Calculated properties

| crystal | case | method | remark | ionization energy shift with respect to the bare film (referenced to the bulk band edge, average of both faces) [eV] |
|---|---|---|---|---|
| freestanding (111)-oriented nonpolar Pbcn Hf0.5Zr0.5O2 thin film with a thickness of 5 cation layers | indexed on a 4.9 × 5.7 × 5.2 Å cell, Hf and Zr in alternate planes, with 1 HF taken up on each face per 48 Å² cell | one-shot HSE06 on r2SCAN+rVV10 orbitals and geometries | not checked against measurements; the bare film is only metastable; it may have no barrier to the lower form; sensitive to the arrangement of H; only metastable | 0.27 |
| antipolar o-ZrO2 (001) film (Pbca, freestanding, 6 cation layers thick) | indexed on a 10.1 × 5.3 × 5.1 Å cell, with 2 × (O replaced by NH) on each face per 53 Å² cell | r2SCAN+rVV10 | not checked against measurements; the bare film is only metastable; sensitive to the arrangement of H | -0.14 |